First-principles data

| Compound | Case | Theory | Remark | Result |
|---|---|---|---|---|
| reaction Al(CH3)2(Cp)* → Al(CH3)(Cp)* + CH3* on Al/Ni-terminated NiAl(110) | - | RPBE//rev-vdW-DF2 | - | E_TS relative to the gas-phase reactant 0.51 eV |
| reaction chd* → cyclo[CH2CHCHCHCHCH]* + H* on Al-terminated γ-TiAl(110) | chd: 1,3-cyclohexadiene | RPBE//rev-vdW-DF2 | - | E_TS relative to the gas-phase reactant 1.21 eV |
| reaction Ru(EtCp)(dmpd)* → Ru(dmpd)* + (EtCp)* on Ru(0001) precovered with 3.8 NH per nm² | 1.59 nm² cell, dmpd: 2,4-dimethylpentadienyl | rev-vdW-DF2 | this method missed its lab check on clean surfaces' barriers; any barrier to entering the layer is left out; the saddle is mainly another motion than the bond's breaking | E_TS relative to the gas-phase reactant 0.23 eV |
| AlH2Cl* → AlH2* + Cl* on Al/Ir-terminated IrAl(110) | - | rev-vdW-DF2 | this method missed its lab check | E_TS relative to the gas-phase reactant -2.76 eV |
| the reaction SiH2I2* → SiH2I* + I* on Si-terminated tetragonal MoSi2(112) precovered with 16.9 Si per nm² | 1.24 nm² cell | RPBE//rev-vdW-DF2 | the layer has a lower arrangement that the search missed; the surface itself rearranges; counts from the reactant's rearranged layer | E_TS relative to the gas-phase reactant 0.64 eV; ΔE_TS relative to the clean surface (gas-phase reference for both) 0.28 eV |
| the reaction Rh(acac)3* → Rh(CH3C(O)CHC(CH2)O)(acac)2* + H* on Rh(111) precovered with 1.3 acac per nm² | 1.57 nm² cell, acac: acetylacetonate | r²SCAN+rVV10//rev-vdW-DF2 | the same calculation in rev-vdW-DF2 missed its lab check on clean surfaces' barriers; any barrier to entering the layer is left out; the slab's lower magnetic state isn't used | E_TS relative to the gas-phase reactant -2.26 eV |
| surface decomposition of CO2* to CO* + O* on the Si termination of Mo5Si3(110) | - | RPBE//rev-vdW-DF2 | - | E_TS relative to the gas-phase reactant 0.62 eV |
| the reaction HCOOH* → HCO* + OH* on Mo(110) precovered with 1.7 PhEt per nm² | 1.75 nm² cell, PhEt: ethylbenzene | optB88-vdW//rev-vdW-DF2 | the same calculation in rev-vdW-DF2 missed its lab check on clean surfaces' barriers; the search may have missed a lower arrangement of the layer; any barrier to entering the layer is left out | E_TS relative to the gas-phase reactant -1.39 eV |
| reaction Cu(P(CH3)3)(acac)* → Cu(P(CH3)3)* + acac* on Al-terminated θ-CuAl2(001) | acac: acetylacetonate | optB88-vdW//rev-vdW-DF2 | the same calculation in rev-vdW-DF2 missed its lab check; the barrier may be too low, as DFT didn't follow the whole path | E_TS relative to the gas-phase reactant -3.79 eV |
| SiF3N(CH3)2(ads) → N(CH3)2(ads) + SiF3(ads) on mixed-terminated (Co/Si) CoSi(100) | - | RPBE//rev-vdW-DF2 | the saddle is mainly another motion than the bond's breaking | E_TS relative to the gas-phase reactant 0.91 eV |
| the reaction cyclo[CH2CH2CH2CHCH]* → cyclo[CH2CH2CHCHCH]* + H* on Co(0001) | - | RPBE//rev-vdW-DF2 | - | E_TS relative to the gas-phase reactant 0.82 eV |
| reaction Ru(Me-amd)2(CO)2* → Ru(Me-amd)(CO)2* + Me-amd* on Ru/Si-terminated CsCl-type RuSi(110) | Me-amd: N,N'-dimethylacetamidinate | RPBE//rev-vdW-DF2 | DFT didn't follow the whole path | E_TS relative to the gas-phase reactant 1.72 eV |